## Cu3PtY3La (Pmm2)
DFT (r2SCAN) results
mean nearest-neighbour (NN) distance of lanthanum for a coordination number of 7: 3.037 Å

## (0001)-oriented Sn3Co2 surface (P63/mmc), 6.3 Å film
HISS results
remark: doubtful: it includes the strain energy of another functional's geometry
surface energy γ: 1.0 J/m^2

## MgCa3O4 (P4/mmm), neutral Vac_{Ca} (site 2 of 2), 32-atom cell
DFT (r2SCAN) results
total spin magnetic moment of the cell: 1.999 Bohr magnetons
maximum site-projected spin moment: 0.576 Bohr magnetons

## (111)-oriented In2Mg6N surface (Fm-3m), 10.2 Å film
r2SCAN+D3(BJ)-ATM+SOC results
surface energy γ: 0.8 J/m^2

## Pt2Pd3Co4Fe (Pmmm)
DFT (PBEsol) results
mean nearest-neighbour (NN) distance of palladium for a coordination number of 12: 2.636 Å

## indium nitride, Bi_{In}, 1 in 18
DFT (PBEsol) results
substitution energy E_sub: 1.9 eV

## NH4At (P-43m)
PET-MAD-S 1.6 (machine-learned potential) results
remark: without LO-TO splitting
highest optical phonon frequency at Γ: 3291 cm^-1

## (110)-oriented Al3FeMn2 surface (P4/mmm), 4.0 Å film
PBEsol+SOC results
electron work function: 4.6 eV

## (10-10)-oriented In3Pt2 surface (P-3m1), 11.8 Å film
MS0 results
density of states within about 0.2 eV of the Fermi energy: 0.356 states/eV per atom

## (110)-oriented ZrHfCSi surface (P4/mmm), 5.0 Å film
r2SCAN+SOC results
remark: doubtful: it includes the strain energy of another functional's geometry
surface energy γ: 1.1 J/m^2

## PtRu2Ta (P4/mmm), neutral Vac_{Pt}, 32-atom cell
DFT (PBEsol) results
density of states within about 0.4 eV of the Fermi energy: 0.807 states/eV per atom

## AlMg4Ca5 (P4/mmm), neutral Vac_{Ca} (site 1 of 3), 40-atom cell, from the pure elements
hybrid DFT (HSE06) results
remark: doubtful: it includes the strain energy of another functional's geometry
defect formation energy: 1.2 eV